hexagonal molybdenum phosphide by DFT (PBE) -> near-Fermi-level density of states (DOS, window half-width ≈ 0.2 eV) 0.406 states/eV per atom, average Fermi velocity 6.006 10⁵ m/s